Calculated properties

Formula & Space group & Theory & Result \\
\hline
LaCuAuSi2 & I-4m2 & DFT (r2SCAN) & DOS at the Fermi level (SOC included) 0.26 per eV per atom \\
CuCo4AlSe8 & F-43m & DFT (r2SCAN) & band gap pressure coefficient -14.7 meV/GPa; computed bandgap volume deformation potential αV 1.44 eV; computed logarithmic volume derivative of the minimum direct bandgap -0.87 eV; incompressibility K 97.8 GPa \\
FeMoVTa & F-43m & DFT (r2SCAN) & reflectance at 450 nm 58 %; reflectance at 550 nm 57 %; reflectance at 633 nm 60 %; reflectance at 650 nm 61 % \\
Sr2Pd3Ga4Si & P-4m2 & DFT (r2SCAN) & reflection dip wavelength λ_dip 620 nm; dip reflectance 63 % \\
AlCo4 & I4/m & DFT (r2SCAN) & reflectance at 450 nm 57 %; reflectance at 550 nm 57 %; reflectance at 633 nm 62 %; reflectance at 650 nm 63 % \\
Bi2Pd7La & I4/mmm & DFT (r2SCAN) & interband contribution to ε2 at 3 eV 13; interband contribution to ε2 at 5 eV 7.5 \\
AuGdBaTe3 & Cmcm & r²SCAN+rVV10 & dNN(Au–Te) 2.76 Å; dNN(Gd–Te) 3.10 Å; dNN(Ba–Te) 3.47 Å \\
FeCr2V3 & P4/mmm & DFT (r2SCAN) & plasma energy 4.58 eV; vF,rms 4.82 ×10⁵ m/s; ρ0λ product 12.2 ×10⁻¹⁶ Ω m²; plasma frequency along the direction where it is lowest 4.30 eV; plasma frequency along the direction where it is highest 4.72 eV; resistivity scaling figure of merit ρλ for the best axis 11.1 ×10⁻¹⁶ Ω m² \\